Simulation summary

crystal  symmetry  theory  remark  ΔE vs. FCC [meV per atom]
Al  I4/mmm, No. 139  PBEsol  doubtful: it includes the strain energy of another functional's geometry  73.99